Calculated properties

| Compound | Symmetry | Case | Theory | Remark | Result |
|---|---|---|---|---|---|
| trigonal Ba3Rh2BiO9 | P-3m1, No. 164 | neutral interstitial carbon (C_i), 30-site supercell | PBEsol+SOC | - | net spin moment of the cell 1.976 μB; largest spin moment on one atom 0.625 μB; largest orbital moment on one atom, in size 0.104 μB |
| GdBiO4 | C2/c | Sb substituting for Bi, 1 in 4 | PET-OMat-S (machine-learned potential) | - | substitution energy -2.02 eV |
| orthorhombic YPtSi | Pnma, No. 62 | neutral antisite platinum on the silicon sublattice (Pt_Si), 24-site supercell | DFT-r2SCAN | - | mean outward shift of the defect site's first shell of neighbours 0.026 Å; largest shift of a host atom 0.215 Å |
| tetragonal ordered Ga0.25Al0.75P0.5As0.5 | P-4m2, No. 115 | germanium substituting for aluminum (Ge_Al) (next to 4 As), substituted fraction x = 1/12 | DFT-r2SCAN | - | substitution energy 2.04 eV |
| monoclinic Cd4Zn2Se3STe2 | Cm, No. 8 | - | DFT-PBEsol | - | energy of mixing from Cd2ZnS2Te and Cd2ZnSe2Te in the P3m1 structure 7.984 meV/atom |
| rhombohedral ZnInPS | R3m, No. 160 | cadmium substituting for zinc (Cd_Zn), substituted fraction x = 1/7 | DFT-PBEsol | - | substitution energy 0.10 eV |
| tetragonal SrPd2GaSi | P4/nmm, No. 129 | antimony substituting for silicon (Sb_Si), substituted fraction x = 1/8 | MS-PBEl | doubtful: it includes the strain energy of another functional's geometry | substitution energy -0.36 eV |
| Ge2Si10H3 | - | 2D form | DFT (LDA) | - | electron affinity 3.97 eV |